Calculated properties

When IrNbSe₄ [Pmn2₁] is calculated with r2SCAN+rVV10, the computed smallest same-k valence-to-conduction gap with SOC is 0.13 eV.
We ran r2SCAN meta-GGA on Sn₃TiO₈ [Immm] and found that its computed smallest same-k valence-to-conduction gap with SOC is 2.56 eV.
When Bi2GeS4 [Pnma] is calculated with r2SCAN+rVV10, the computed smallest same-k valence-to-conduction gap with SOC is 0.78 eV.
When HgPb₂O₂Br₂ [C2/m] is calculated with r2SCAN+rVV10, the computed smallest same-k valence-to-conduction gap with SOC is 2.53 eV.